Q: What does LAK on r²SCAN geometries give for a Zn atom (bonded to 4 O; 3.59 Å from the defect) at an O vacancy (charge +2; the missing O was bonded to 1 In, 1 Ga and 1 Zn; nearest metals Zn at 1.9 Å, In at 2.2 Å, Zn at 2.5 Å, Ga at 3.1 Å and Zn at 3.4 Å) in amorphous phase of InGaZnO4 (270 K/ps quench) (remark: such values missed their lab check; a learned potential made the glass; includes a lasting rearrangement of the glass)?
A: The quadrupole coupling C_Q of ⁶⁷Zn is -20.3 MHz.

Task: estimate the r2SCAN result for a Zn atom (bonded to 5 O at 1.95 to 2.26 Å) in amorphous ternary oxide containing gallium and zinc in a mole ratio of 1 to 2 (quenched sample no. 4, free of defects) (remark: such values missed their lab check; a learned potential made the glass).
Answer: quadrupole coupling C_Q of ⁶⁷Zn 21.8 MHz and field-gradient asymmetry η 0.13

Q: What does r2SCAN give for a Zn atom (bonded to 5 O; 3.99 Å from the defect) at an O vacancy with one H 4.0 Å away (charge -1; as H on metal; the missing O was bonded to 2 Ga and 2 Zn; the metals nearest to the vacant site are Ga at 1.3 Å, Zn at 1.8 Å, Zn at 2.1 Å, Zn at 3.2 Å and Zn at 3.4 Å) in amorphous ternary oxide containing gallium and zinc in a mole ratio of 1 to 1 (remark: such values missed their lab check; a learned potential made the glass; metals trap two of the electrons)?
A: The quadrupole coupling C_Q of ⁶⁷Zn is 15.4 MHz and the field-gradient asymmetry η is 0.39.

Q: What does HSE06 on r²SCAN geometries give for a Zn atom (bonded to 4 O at 1.96 to 2.12 Å) in amorphous In-Ga-Zn-O (In:Ga:Zn = 1:2:1) (quenched sample no. 8, free of defects) (remark: such values missed their lab check; a learned potential made the glass)?
A: The quadrupole coupling C_Q of ⁶⁷Zn is -21.7 MHz.

Q: What does r2SCAN give for a Zn atom (bonded to 4 O; 3.48 Å from the defect) at interstitial H (charge -1; as a hydroxyl; nearest metals Zn at 2.2 Å, In at 2.4 Å, Zn at 2.4 Å, Zn at 2.7 Å and Zn at 3.0 Å) in amorphous In-Ga-Zn oxide (In:Ga:Zn = 1:1:2) (remark: such values missed their lab check; a learned potential made the glass; it may ionize in a larger cell; metals trap two of the electrons, and in HSE06 such forms are almost never as stable as charge +1)?
A: The quadrupole coupling C_Q of ⁶⁷Zn is -23.5 MHz and the field-gradient asymmetry η is 0.62.

Task: estimate the LAK on r²SCAN geometries result for a Zn atom (neighbours O at 1.95, 2.01, 2.08, 2.09 and 2.33 Å; nearest metal Zn at 2.83 Å; 3.82 Å from the defect) at interstitial H (charge +1; as a hydroxyl; nearest metals In at 2.6 Å, Zn at 2.7 Å, In at 2.8 Å, In at 2.8 Å and Ga at 2.9 Å) in amorphous In-Ga-Zn-O (In:Ga:Zn = 5:1:6) (remark: such values missed their lab check; a learned potential made the glass).
Answer: quadrupole coupling C_Q of ⁶⁷Zn 31.3 MHz and field-gradient asymmetry η 0.50

Q: What does HSE06 on r²SCAN geometries give for a Zn atom (bonded to 4 O; 3.65 Å from the defect) at an O vacancy holding two H (charge +2; as one H on metal and a hydroxyl; the missing O was bonded to 4 Zn; nearest metals Zn at 1.7 Å, Zn at 2.0 Å, Zn at 2.2 Å, Zn at 2.6 Å and In at 3.1 Å) in amorphous ternary oxide containing indium and zinc in a mole ratio of 1 to 5 (remark: such values missed their lab check; a learned potential made the glass; includes a lasting rearrangement of the glass)?
A: The quadrupole coupling C_Q of ⁶⁷Zn is 14.5 MHz.

Task: estimate the HSE06 on r²SCAN geometries result for a Zn atom (bonded to 5 O at 2.02 to 2.14 Å) in amorphous ternary oxide containing indium and zinc in a mole ratio of 1 to 3 (quenched sample no. 5, free of defects) (remark: such values missed their lab check; a learned potential made the glass; the sign means little, as η is near 1).
Answer: quadrupole coupling C_Q of ⁶⁷Zn -14.6 MHz

Task: estimate the HSE06 on r²SCAN geometries result for a Zn atom (bonded to 4 O; 3.27 Å from the defect) at an O vacancy (charge 0; the missing O was bonded to 1 In and 2 Zn; nearest metals Zn at 1.6 Å, Zn at 1.6 Å, In at 1.9 Å, Zn at 3.3 Å and Zn at 3.4 Å) in amorphous ternary oxide containing indium and zinc in a mole ratio of 1 to 2 (remark: such values missed their lab check; a learned potential made the glass).
Answer: quadrupole coupling C_Q of ⁶⁷Zn 26.3 MHz

Q: What does HSE06 on r²SCAN geometries give for a Zn atom (bonded to 4 O at 1.92 to 2.04 Å) in amorphous In-Ga-Zn-O (In:Ga:Zn = 2:1:3) (quenched sample no. 7, free of defects) (remark: such values missed their lab check; a learned potential made the glass)?
A: The quadrupole coupling C_Q of ⁶⁷Zn is 20.0 MHz.

Q: What does r2SCAN give for a Zn atom (bonded to 4 O at 1.92 to 2.11 Å) (the higher in coupling of 2 such) in amorphous In-Ga-Zn-O (In:Ga:Zn = 1:3:6) (quenched sample no. 7, free of defects) (remark: such values missed their lab check; a learned potential made the glass)?
A: The quadrupole coupling C_Q of ⁶⁷Zn is 28.7 MHz and the field-gradient asymmetry η is 0.53.

Task: estimate the HSE06 on r²SCAN geometries result for a Zn atom (bonded to 4 O at 1.89 to 2.09 Å) in amorphous In-Ga-Zn-O (In:Ga:Zn = 3:1:1) (quenched sample no. 6, free of defects) (remark: such values missed their lab check; a learned potential made the glass).
Answer: quadrupole coupling C_Q of ⁶⁷Zn -26.6 MHz

Task: estimate the LAK on r²SCAN geometries result for a Zn atom (bonded to 4 O; 3.82 Å from the defect) at interstitial H (charge +1; as a hydroxyl; nearest metals Zn at 2.3 Å, Ga at 2.4 Å, Zn at 2.5 Å, Ga at 2.7 Å and Ga at 3.2 Å) in amorphous ternary oxide containing gallium and zinc in a mole ratio of 2 to 1 (remark: such values missed their lab check; a learned potential made the glass; includes a lasting rearrangement of the glass).
Answer: quadrupole coupling C_Q of ⁶⁷Zn 23.3 MHz

Task: estimate the r2SCAN result for a Zn atom (bonded to 5 O; to 4 O without the defect; 2.48 Å from the defect) at interstitial H (charge +1; as a hydroxyl; nearest metals Zn at 2.5 Å, In at 2.8 Å, In at 2.9 Å, In at 2.9 Å and In at 3.0 Å) in amorphous In-Ga-Zn-O (In:Ga:Zn = 10:1:1) (remark: such values missed their lab check; a learned potential made the glass).
Answer: quadrupole coupling C_Q of ⁶⁷Zn 16.0 MHz and field-gradient asymmetry η 0.08

Task: estimate the LAK on r²SCAN geometries result for a Zn atom (bonded to 4 O; 3.39 Å from the defect) at an O vacancy holding one H (charge +1; as H on metal; the missing O was bonded to 1 In and 2 Zn; nearest metals Zn at 1.8 Å, In at 2.1 Å, Zn at 2.4 Å, Zn at 3.4 Å and Zn at 3.5 Å) in amorphous ternary oxide containing indium and zinc in a mole ratio of 1 to 1 (remark: such values missed their lab check; a learned potential made the glass; the structure isn't a minimum in HSE06).
Answer: quadrupole coupling C_Q of ⁶⁷Zn -28.7 MHz

Q: What does LAK on r²SCAN geometries give for a Zn atom (bonded to 4 O; 3.14 Å from the defect) at an O vacancy (charge 0; the missing O was bonded to 3 Ga; nearest metals Ga at 1.2 Å, Ga at 1.7 Å, Ga at 3.0 Å, Zn at 3.1 Å and Ga at 3.5 Å) in amorphous In-Ga-Zn-O (In:Ga:Zn = 1:4:1) (remark: such values missed their lab check; a learned potential made the glass)?
A: The quadrupole coupling C_Q of ⁶⁷Zn is -33.4 MHz.

Q: What does LAK on r²SCAN geometries give for a Zn atom (bonded to 3 O; to 4 O without the defect; 1.82 Å from the defect) at an O vacancy (charge 0; the missing O was bonded to 4 Zn; nearest metals Zn at 1.6 Å, Zn at 1.7 Å, Zn at 1.8 Å, Zn at 1.8 Å and Ga at 3.5 Å) in amorphous In-Ga-Zn oxide (In:Ga:Zn = 1:1:4) (remark: such values missed their lab check; a learned potential made the glass)?
A: The quadrupole coupling C_Q of ⁶⁷Zn is 15.0 MHz.

Q: What does HSE06 on r²SCAN geometries give for a Zn atom (bonded to 4 O; 2.62 Å from the defect) at interstitial H (charge +1; as a hydroxyl; nearest metals Zn at 2.4 Å, Zn at 2.5 Å, Zn at 2.5 Å, Zn at 2.6 Å and Zn at 2.6 Å) in amorphous ternary oxide containing gallium and zinc in a mole ratio of 1 to 5 (remark: such values missed their lab check; a learned potential made the glass)?
A: The quadrupole coupling C_Q of ⁶⁷Zn is -19.9 MHz.

Task: estimate the LAK on r²SCAN geometries result for a Zn atom (bonded to 5 O; 3.72 Å from the defect) at an O vacancy (charge 0; the missing O was bonded to 2 In and 1 Zn; nearest metals In at 1.8 Å, Zn at 2.0 Å, In at 2.1 Å, In at 3.5 Å and Ga at 3.5 Å) in amorphous In-Ga-Zn-O (In:Ga:Zn = 4:2:3) (remark: such values missed their lab check; a learned potential made the glass).
Answer: quadrupole coupling C_Q of ⁶⁷Zn 21.7 MHz

Q: What does HSE06 on r²SCAN geometries give for a Zn atom (bonded to 4 O; 3.41 Å from the defect) at an O vacancy holding one H (charge +1; as H on metal; the missing O was bonded to 4 In; nearest metals In at 2.0 Å, In at 2.4 Å, In at 2.4 Å, In at 2.9 Å and In at 3.4 Å) in amorphous In-Zn oxide (In:Zn = 5:1) (remark: such values missed their lab check; a learned potential made the glass)?
A: The quadrupole coupling C_Q of ⁶⁷Zn is 15.5 MHz.

Q: What does LAK on r²SCAN geometries give for a Zn atom (bonded to 4 O; to 5 O without the defect; 2.53 Å from the defect) at an O vacancy (charge +2; the missing O was bonded to 2 In, 1 Ga and 1 Zn; nearest metals In at 2.5 Å, Zn at 2.5 Å, In at 2.6 Å, Ga at 3.1 Å and Ga at 3.1 Å) in amorphous In-Ga-Zn-O (In:Ga:Zn = 3:2:1) (remark: such values missed their lab check; a learned potential made the glass)?
A: The quadrupole coupling C_Q of ⁶⁷Zn is -32.0 MHz.

Q: What does HSE06 on r²SCAN geometries give for a Zn atom (bonded to 4 O at 1.89 to 2.15 Å) in amorphous In-Ga-Zn-O (In:Ga:Zn = 5:1:3) (quenched sample no. 6, free of defects) (remark: such values missed their lab check; a learned potential made the glass)?
A: The quadrupole coupling C_Q of ⁶⁷Zn is -25.6 MHz.

Q: What does HSE06 on r²SCAN geometries give for a Zn atom (bonded to 4 O; 3.32 Å from the defect) at an O vacancy holding two H (charge +2; as one H on metal and a hydroxyl; the missing O was bonded to 2 Ga and 1 Zn; nearest metals Ga at 1.8 Å, Ga at 2.1 Å, Zn at 2.5 Å, Ga at 2.9 Å and Ga at 3.1 Å) in amorphous Ga-Zn oxide (Ga:Zn = 5:1) (remark: such values missed their lab check; a learned potential made the glass)?
A: The quadrupole coupling C_Q of ⁶⁷Zn is -26.3 MHz.